Calculated properties

transition-state theory on rev-vdW-DF2//r2SCAN+rVV10 predicts that the reaction Mo(NMe2)3* + H2 → MoH(NMe2)2* + HNMe2 on amorphous Al2O3 slab with a surface OH density of 7.2 nm⁻² after a single ligand exchange between Mo(NMe2)4 and O-H* giving O-Mo(NMe2)3* and Me2NH (1.11 nm² cell, gas at 10 Pa) (remark: not checked against measurements; a spin crossing wasn't calculated; a structure isn't fully relaxed; its electronic state is in doubt; one patch of a glass that a learned potential made; the path was followed in a higher electronic state; the precursor's own reaction is doubtful; the slab has a lower form) has an Arrhenius activation energy of the surface reaction starting from the adsorbed state at 250 °C of 0.52 eV and a log10 of the rate constant from the adsorbed state in s⁻¹ at 250 °C of 6.5.

transition-state theory on rev-vdW-DF2//r2SCAN+rVV10 gives the reaction Ru(chd)(CO)3 → Ru(chd)(CO)2* + CO* (Ru(chd)(CO)3 = tricarbonyl(1,3-cyclohexadiene)ruthenium) at a full inhibitor layer of pyridine (bound by pyridine → C5H4N* + ½ H2; 4.5 per nm²) on TiN(100) (clean surface) (1.78 nm² cell, gas at 10 Pa) (remark: not checked against measurements; a higher saddle may lie on the way; from a constrained structure, not a true saddle; its electronic state is in doubt; with estimated vibrations) an Arrhenius activation energy of the surface reaction starting from the adsorbed state at 250 °C of 2.26 eV, a log10 of the rate constant from the adsorbed state in s⁻¹ at 250 °C of -10.4 and a log10 of the forward turnover frequency in s⁻¹ at 250 °C, neglecting the reverse reaction of -21.0.